First-principles data

crystal & symmetry & case & functional & remark & ΔE$_{sub}$ [eV] \\
\hline
Ge5Si4C & Imm2 & Al substituting for Si (site 1 of 4), 1 in 20 & r2SCAN & - & -0.3 \\
Pt$_{12}$PdIn$_{3}$ & P4/mmm, tetragonal & cadmium substitutional on indium (Cd$_{\mathrm{In}}$) (site 1 of 2), 1 in 6 & PET-OMAD-S (machine-learned potential) & - & 0.8 \\
ZnO & F-43m & Fe substituting for Zn, 1 in 16 & r²SCAN+rVV10 & doubtful: the run may have ended in a false, metastable or unconverged electronic or spin state & 1.0 \\
pyrite-type stannic oxide & - & tantalum substitutional on tin (Ta$_{\mathrm{Sn}}$), 1 in 8 & SevenNet-0 (machine-learned potential) & - & -3.5 \\
Y$_{4}$AuCu$_{2}$Zn & R$\bar{3}$m, rhombohedral & lithium substitutional on gold (Li$_{\mathrm{Au}}$), 1 in 4 & optB88-vdW & doubtful: it includes the strain energy of another functional's geometry & 2.2 \\
BaCu & R$\bar{3}$m, rhombohedral & strontium substitutional on barium (Sr$_{\mathrm{Ba}}$), 1 in 14 & r²SCAN+SOC & doubtful: it includes the strain energy of another functional's geometry & -0.1 \\
Ag7Al & Fm-3m & Sn substituting for Al, 1 in 4 & AM05 & doubtful: it includes the strain energy of another functional's geometry & 0.2 \\
BaAgSbSe$_{3}$ & P2$_{1}$/m, monoclinic & lead substitutional on antimony (Pb$_{\mathrm{Sb}}$), 1 in 4 & HSE06 & doubtful: it includes the strain energy of another functional's geometry & -0.2 \\
Mn$_{4}$As$_{6}$S$_{3}$ & R3m, rhombohedral & silicon substitutional on arsenic (Si$_{\mathrm{As}}$) (site 2 of 4), 1 in 12 & AM05 & doubtful: it includes the strain energy of another functional's geometry & 0.1 \\
La2Si2O7 & P1 & P substituting for O (site 1 of 14), 1 in 28 & r2SCAN & - & 6.7 \\
AuCu$_{2}$GaTe$_{4}$ & I$\bar{4}$2m, tetragonal & silicon substitutional on gallium (Si$_{\mathrm{Ga}}$), 1 in 4 & PBEsol & - & 0.5 \\
HfIrCoIn & F$\bar{4}$3m, cubic & rhodium substitutional on cobalt (Rh$_{\mathrm{Co}}$), 1 in 8 & PBEsol & - & -0.9 \\